First-principles data

Q: What does DFT-r2SCAN give for BePtNb (P-62m)?
A: The volumetric mass density is 12.01 g/cc, the cohesive energy Ec is 5.91 eV/atom and the DOS(EF) is 0.738 per eV per atom.

Task: estimate the DFT-PBE result for vanadium(II) fluoride (VF2) (Pa-3).
Answer: volumetric mass density 4.26 g/cc, decomposition energy ΔEd (compound minus competing phases) 139 meV/atom and cohesive energy Ec 4.99 eV/atom
Experiment gives VF2 (P42/mnm) a density of 3.96 g/cm³ (293 K).

Task: estimate the DFT-r2SCAN result for Mn4FeRh (P4/mmm).
Answer: volumetric mass density 7.71 g/cc, cohesive energy Ec 4.01 eV/atom and DOS(EF) 0.482 per eV per atom

Q: What does DFT-r2SCAN give for Li2Mn2Hg13O3 (Pm)?
A: The volumetric mass density is 10.69 g/cc, the decomposition energy ΔEd (compound minus competing phases) is 41 meV/atom, the cohesive energy Ec is 1.85 eV/atom and the DOS(EF) is 0.10 per eV per atom.

Q: What does DFT-r2SCAN give for AlIr2La6 (Immm)?
A: The volumetric mass density is 7.66 g/cc, the decomposition energy ΔEd (compound minus competing phases) is 22 meV/atom, the cohesive energy Ec is 5.16 eV/atom and the DOS(EF) is 0.86 per eV per atom.

Q: What does DFT-PBE give for AgUP (P63/mmc)?
A: The volumetric mass density is 10.39 g/cc, the decomposition energy ΔEd (compound minus competing phases) is 537 meV/atom, the cohesive energy Ec is 4.22 eV/atom and the DOS(EF) is 2.18 per eV per atom.

Task: estimate the DFT-r2SCAN result for MnThSiN (P4/nmm).
Answer: volumetric mass density 7.61 g/cc, decomposition energy ΔEd (compound minus competing phases) 58 meV/atom, cohesive energy Ec 5.70 eV/atom and DOS(EF) 0.21 per eV per atom

Task: estimate the DFT-r2SCAN result for In4Sr (C2/m).
Answer: volumetric mass density 6.38 g/cc, decomposition energy ΔEd (compound minus competing phases) -10 meV/atom, cohesive energy Ec 2.68 eV/atom and DOS(EF) 0.32 per eV per atom

Q: What does DFT-r2SCAN give for WCu2O4 (Fmm2)?
A: The volumetric mass density is 6.74 g/cc and the decomposition energy ΔEd (compound minus competing phases) is 34 meV/atom.

Q: What does DFT-r2SCAN give for cubic lanthanum scandate?
A: The volumetric mass density is 5.80 g/cc, the decomposition energy ΔEd (compound minus competing phases) is 186 meV/atom and the cohesive energy Ec is 6.94 eV/atom.
Experimentally, LaScO3 (perovskite, Pnma) has a density of 5.786 g/cm³ (from unit-cell volume).

Q: What does DFT-r2SCAN give for Ac6CoInGe (Immm)?
A: The volumetric mass density is 8.20 g/cc, the decomposition energy ΔEd (compound minus competing phases) is 56 meV/atom, the cohesive energy Ec is 3.89 eV/atom and the DOS(EF) is 0.78 per eV per atom.

Task: estimate the r2SCAN+U result for LiNiFe3O6 (C2).
Answer: volumetric mass density 4.96 g/cc and decomposition energy ΔEd (compound minus competing phases) 103 meV/atom

Q: What does DFT-PBE give for LaSe3 (Pm-3m)?
A: The volumetric mass density is 6.59 g/cc, the decomposition energy ΔEd (compound minus competing phases) is 377 meV/atom, the cohesive energy Ec is 3.97 eV/atom and the DOS(EF) is 0.73 per eV per atom.

Q: What does DFT-r2SCAN give for Co2YSrO6 (Imm2)?
A: The volumetric mass density is 5.99 g/cc and the cohesive energy Ec is 5.47 eV/atom.

Q: What does r2SCAN+U give for vanadium monoxide (VO) (Pbcm)?
A: The volumetric mass density is 5.57 g/cc and the decomposition energy ΔEd (compound minus competing phases) is 363 meV/atom.
As measured, VO (rock salt, Fm-3m) has a density of 5.55 g/cm³ (298.15 K, highly defective lattice, about 15% below X-ray density, pyknometry).

Task: estimate the r2SCAN+rVV10 result for CuGaBr4 (I-4).
Answer: volumetric mass density 4.50 g/cc, decomposition energy ΔEd (compound minus competing phases) -28 meV/atom and cohesive energy Ec 2.94 eV/atom

Task: estimate the DFT-r2SCAN result for LaGa2B3O9 (P321).
Answer: volumetric mass density 4.96 g/cc, decomposition energy ΔEd (compound minus competing phases) 27 meV/atom and cohesive energy Ec 6.24 eV/atom

Q: What does DFT-r2SCAN give for Zr2TcCo (Fm-3m)?
A: The volumetric mass density is 8.25 g/cc, the decomposition energy ΔEd (compound minus competing phases) is -12 meV/atom, the cohesive energy Ec is 5.98 eV/atom and the DOS(EF) is 0.43 per eV per atom.

Task: estimate the DFT-r2SCAN result for AgLuS2 (R-3m).
Answer: volumetric mass density 6.96 g/cc and cohesive energy Ec 4.76 eV/atom

Task: estimate the DFT-r2SCAN result for BeSiF6 (R-3).
Answer: volumetric mass density 3.43 g/cc, decomposition energy ΔEd (compound minus competing phases) 101 meV/atom and cohesive energy Ec 5.04 eV/atom

Task: estimate the DFT-r2SCAN result for FeMnLi2O4 (I-4m2).
Answer: volumetric mass density 4.46 g/cc, cohesive energy Ec 4.85 eV/atom and DOS(EF) 0.12 per eV per atom

Q: What does DFT-r2SCAN give for PtKAs (P213)?
A: The volumetric mass density is 6.86 g/cc, the decomposition energy ΔEd (compound minus competing phases) is -71 meV/atom, the cohesive energy Ec is 3.79 eV/atom and the DOS(EF) is 0.19 per eV per atom.

Q: What does DFT-r2SCAN give for sodium antimonate (NaSbO3) (Fddd)?
A: The volumetric mass density is 4.90 g/cc, the decomposition energy ΔEd (compound minus competing phases) is 58 meV/atom and the cohesive energy Ec is 4.16 eV/atom.
In the lab, NaSbO3 (brizziite, R-3) shows a density of 4.82 g/cm³ (specific gravity).

Q: What does r2SCAN+U give for KNa2Ag2F5 (R-3m)?
A: The volumetric mass density is 4.62 g/cc.

Task: estimate the r2SCAN+rVV10 result for NbAuTl2O4 (C2/m).
Answer: volumetric mass density 7.03 g/cc, decomposition energy ΔEd (compound minus competing phases) 194 meV/atom and cohesive energy Ec 4.82 eV/atom

Task: estimate the PBE+U result for Co2CrF6 (P42/mnm).
Answer: volumetric mass density 4.06 g/cc

Q: What does DFT-r2SCAN give for U2RbO6 (Ima2)?
A: The volumetric mass density is 6.60 g/cc, the decomposition energy ΔEd (compound minus competing phases) is 25 meV/atom and the cohesive energy Ec is 6.40 eV/atom.

Task: estimate the DFT-r2SCAN result for magnesium telluride (MgTe) (Fm-3m).
Answer: volumetric mass density 4.79 g/cc, decomposition energy ΔEd (compound minus competing phases) 72 meV/atom and cohesive energy Ec 2.98 eV/atom
As measured, MgTe (phase not stated) has a cohesive energy of 132 kcal/mol (four-coordinate structure). As measured, MgTe (wurtzite, P63mc) has a density of 3.85 g/cm³.

Task: estimate the DFT-PBEsol result for CsCl-type cesium iodide.
Answer: volumetric mass density 4.71 g/cc
Experimentally, CsI (Pm-3m) has a density of 4.51 g/cm³ (cubic, 298 K).

Q: What does DFT-r2SCAN give for Ru2CaBa3O9 (P-3m1)?
A: The volumetric mass density is 6.32 g/cc, the decomposition energy ΔEd (compound minus competing phases) is -75 meV/atom and the cohesive energy Ec is 5.47 eV/atom.

Task: estimate the DFT-r2SCAN result for OsV2N (P-6m2).
Answer: volumetric mass density 11.28 g/cc, cohesive energy Ec 6.25 eV/atom and DOS(EF) 0.55 per eV per atom

Q: What does HSE06+D3 give for Pt2SBr2 (I-4m2)?
A: The volumetric mass density is 9.15 g/cc and the decomposition energy ΔEd (compound minus competing phases) is 570 meV/atom.